DFT results

Compound, Symmetry, System, Method, Remark, Result
product complex of the gas-phase ligand exchange Hf(N(CH3)2)4 + AlCl3 → Hf(N(CH3)2)3Cl + Al(N(CH3)2)Cl2, -, total electron spin 0, ωB97M-V//ωB97X-D3(BJ), not checked against measurements, enthalpy at 298 K relative to the separated reactants -270.9 kJ/mol
MgAl2O4 spinel, Fd-3m, Ta on Mg's site, DD-RSH-CAM, -, emission width at 300 K (hole capture at charge +2) 0.90 eV
amorphous indium gallium zinc oxide with an atomic ratio of In:Ga:Zn = 1:3:6, -, "O atom (bonded to 1 Ga and 2 Zn; to 1 Ga and 3 Zn without the defect; 1.76 Å from the defect) at interstitial H (charge +1; as a hydroxyl; nearest metals Zn at 2.2 Å, Zn at 2.4 Å, Ga at 2.4 Å, In at 2.7 Å and Zn at 2.8 Å)", r²SCAN, "not checked against measurements; a learned potential made the glass; without the cell's charged background, about 0.2 eV higher per unit of positive charge; with the core hole its sign may differ", initial-state O 1s binding-energy shift (relative to its element's mean in the defect-free film) 0.04 eV; initial-state O 1s binding-energy shift (relative to the same atom without the defect) -0.02 eV
amorphous Ga-Zn-O with Ga:Zn = 5:1, -, "O atom (bonded to 3 Ga; 3.06 Å from the defect) at an O vacancy holding one H (charge +1; as H on metal; the missing O was bonded to 2 Ga and 1 Zn; nearest metals Ga at 1.7 Å, Zn at 2.0 Å, Ga at 2.5 Å, Ga at 2.8 Å and Ga at 3.2 Å)", r²SCAN, "not checked against measurements; a learned potential made the glass; without the cell's charged background, about 0.2 eV higher per unit of positive charge; with the core hole its sign may differ", initial-state O 1s binding-energy shift (relative to its element's mean in the defect-free film) 0.03 eV; initial-state O 1s binding-energy shift (relative to the same atom without the defect) 0.11 eV
Cu, Fm-3m, "in shear on (001) along [110], other stresses relaxed", r²SCAN, past the first instability in r2SCAN, distance between the Cu-Cu neighbours that the load stretches most (at 14% shear strain) 2.696 Å
HfSiO₄ (amorphous), -, "reaction Si-O + HCl → Si-Cl + H-O of one molecule with one Si-O bond, at one Si–O–Si linkage of 130°, 1.6 Å breaking bond selected for a low-energy final state, target Si bonded to 4 O, leaving O to 2 Si", r2SCAN+rVV10, this method missed its lab check on reaction energies; a learned potential made the glass; the search is unsure in glasses with a metal; the molecule splits at another bond first; the attacked bond doesn't fully break, "free energy of reaction (each gas at 1 bar, 25 °C) -0.05 eV; free energy of reaction (each gas at 1 bar, 400 °C) 0.55 eV; free energy of reaction (each gas at 1 bar, 900 °C) 1.32 eV"
PtAl, P213, "free-standing 0.73 nm thick (100) film, 6 atomic layers, both faces Al/Pt-terminated and cut 0.92 Å above the next Al/Pt layer, with 4.2 O atoms/nm² adsorbed in an ordered layer on the top face", r²SCAN, -, relaxed interlayer spacing (layers 1 and 2 from the top) 0.783 Å; relaxed interlayer spacing (layers 2 and 3 from the top) 1.664 Å; relaxed interlayer spacing (layers 3 and 4 from the top) 0.856 Å
"aqueous oxidation of the Si-H bond of SiH-H on an edge of a ten-atom cage cut from silicon and capped with H, as on a (100) face (a cluster model of silicon) by peracetic acid with HF", -, "3 more explicit waters, c(etchant) = 1 mol/L, etchant preassembled, oxidation in one step", B3LYP-D4/C-PCM, this method missed its lab check, Gibbs energy rise at 25 °C (between the two points that set ωB97M-V's barrier) 119.4 kJ/mol